First-principles data

Formula & Case & Theory & Remark & Result \\
\hline
Si(100)-(2×1), with one F on each dimer atom & etch step (*Si)2(*SiF)Si• + CH2F2(g) → (*Si)2(*SiF)SiF + CH2F(g) (the dangling bond taking F from CH2F2), 1.18 nm² cell & r²SCAN+rVV10 & its k-points omit Γ, so the gap may be too wide & slab HOMO energy vs. vacuum before the reaction step -6.46 eV; slab LUMO energy vs. vacuum before the reaction step -5.38 eV; highest occupied orbital energy ε_HOMO of the slab relative to E_vac (post-step, any volatile product removed) -6.77 eV \\
α-quartz SiO2(0001) with 9.7 geminal silanols per nm² & etch step (*O)2SiF2 + COF2(g) → (*O)SiF3 + *OCOF (COF2 breaking the Si-O back bond), 1.44 nm² cell & r²SCAN+rVV10 & - & slab HOMO energy vs. vacuum before the reaction step -8.17 eV; slab LUMO energy vs. vacuum before the reaction step -1.95 eV; shift in the cell's outward dipole moment in the adsorbed-product state, referenced to the surface before the step -0.14 e Å \\